hcp nickel (P6$_{3}$/mmc) was studied in EAM (force field), where its lowest zone-centre optic mode frequency (negative when imaginary) equals 135.0 cm-1.
Within LDA, 2H-WSe2 (P63/mmc) is found to have a lowest zone-centre optic mode frequency (negative when imaginary) of 25.21 cm-1.
Within MS2, HfZrO4 (P-4m2) is found to have a lowest zone-centre optic mode frequency (negative when imaginary) of 79.49 cm-1.
Within PET-OMat-S (machine-learned potential), AsHgSe$_{2}$ (R$\bar{3}$m) is found to have a lowest zone-centre optic mode frequency (negative when imaginary) of 52.10 cm-1.
CGa$_{2}$O (P$\bar{6}$m2) was studied in PBEsol, where its lowest zone-centre optic mode frequency (negative when imaginary) equals 53.03 cm-1.
GeO$_{2}$Sn (P4/nmm) (+1.5% (001) biaxial strain) was studied in LDA, where its lowest zone-centre optic mode frequency (negative when imaginary) equals 45.00 cm-1.
Within PBE, Cu2O (Pn-3m) is found to have a lowest zone-centre optic mode frequency (negative when imaginary) of 62.64 cm-1.
Within PBE, Ag2I3 (R-3c) is found to have a lowest zone-centre optic mode frequency (negative when imaginary) of 31.54 cm-1.
TiC (titanium carbide) (P6$_{3}$mc) was studied in PET-OMAD-S (machine-learned potential), where its lowest zone-centre optic mode frequency (negative when imaginary) equals -79.54 cm-1.
Within PBE+D3(BJ), InSbSe$_{2}$Te (R3m) (+2% (0001) biaxial strain) is found to have a lowest zone-centre optic mode frequency (negative when imaginary) of 45.63 cm-1.
Ag$_{3}$Sn (Pm$\bar{3}$m) was studied in PBEsol, where its lowest zone-centre optic mode frequency (negative when imaginary) equals 90.29 cm-1.
Cd$_{2}$HfO$_{6}$Sn (I4/m) was studied in MACE-MPA-0 (machine-learned potential), where its lowest zone-centre optic mode frequency (negative when imaginary) equals -189.3 cm-1.
Within GFN1-xTB (tight binding), Ge3Si5 (Amm2) (+1.5% biaxial strain in the (001) plane) is found to have a lowest zone-centre optic mode frequency (negative when imaginary) of 67.99 cm-1.
Ge$_{2}$SiSn (P3m1) (+3% (0001) biaxial strain) was studied in r2SCAN, where its lowest zone-centre optic mode frequency (negative when imaginary) equals 55.14 cm-1.
CsCl-type cobalt aluminide (uniaxial [001] strain of +2.25%) was studied in PBEsol, where its lowest zone-centre optic mode frequency (negative when imaginary) equals 335.0 cm-1.
tetrataenite (FeNi) (uniaxial [001] strain of -1.6%) was studied in EAM (force field), where its lowest zone-centre optic mode frequency (negative when imaginary) equals 207.9 cm-1.